1. trigonal AcCr(PO4)2 in P-3, No. 147: r2SCAN+U average partial charge on chromium by Bader partitioning 2.00 e, average partial charge on actinium by Bader partitioning 2.42 e, average partial charge on phosphorus by Bader partitioning 3.88 e, average partial charge on oxygen by Bader partitioning -1.52 e
2. orthorhombic Rb2MoO2F4 in Ama2, No. 40: r2SCAN shifted to the HSE06 gap refractive index n (λ → ∞) 1.67, high-frequency dielectric constant ε∞ 2.78, refractive index n (λ = 589 nm) 1.69, static electronic birefringence 0.186, Δn(589 nm) 0.206, Abbe's number 38